DFT results

compound & system & method & remark & core-electron binding energy shift ΔCEBE of Zn 2p from the Zn mean in the defect-free film [eV] \\
\hline
amorphous InGaZnO4 (cooled at 3 K/ps) & Zn atom (with a share of the trapped electrons; neighbours O at 1.97, 1.99 and 2.17 Å; nearest metal Ga at 2.66 Å; 1.49 Å from the defect) at an O vacancy (charge 0; the missing O was bonded to 1 Ga and 2 Zn; nearest metals Zn at 1.5 Å, Ga at 1.7 Å, Zn at 1.9 Å, Zn at 3.2 Å and Zn at 3.5 Å) & LAK ΔSCF on r²SCAN geometries & not checked against measurements; a learned potential made the glass & 0.14 \\